Calculated properties

GGA-PBEsol gives Pb3SnSeSTe2 [Cm] an energy relative to the Pm ordering with 40% unlike pairs of -1.971 meV atom⁻¹.